Simulation summary

clean Ru(0001) surface, surface Ru atom (bonded to 9 Ru, and to N of the adsorbate; 0.1 Å above the adsorbate-free surface's top heavy atom) beside intact adsorbed HNEt2, surface concentration Γ = 0.99 nm⁻² by PBEsol ΔSCF on r2SCAN+rVV10 geometries (remark: its lab check passed, but had no case like this) -> Ru 3d5/2 core-level binding energy relative to EF (calibrated against one experimental peak) 279.84 eV, Ru 3d5/2 CLS relative to the substrate component -0.15 eV